Calculated properties

LDA predicts that α-PbO2-type TiO2 with 4 V for Ti and 1 Ti vacancy in 16 formula units (lowest arrangement found, stress-free) (remark: the same calculation in r2SCAN+rVV10 missed its lab check; these methods wrongly put other TiO2 phases below rutile; the α-PbO2-type cell's phonons weren't tested) has an energy relative to the rutile phase of -25.0 meV per formula unit. GGA-PBEsol predicts that the alpha-PbO<sub>2</sub>-type polymorph of TiO<sub>2</sub> with 1 boron and 1 tantalum co-substituted for titanium in every 16 formula units (lowest arrangement found, stress-free) (remark: the same calculation in r2SCAN+rVV10 missed its lab check; the rutile cell can't hold a distortion that may lower it; these methods wrongly put other TiO2 phases below rutile; the α-PbO2-type cell's phonons weren't tested) has an energy relative to the rutile phase of -5.8 meV per formula unit.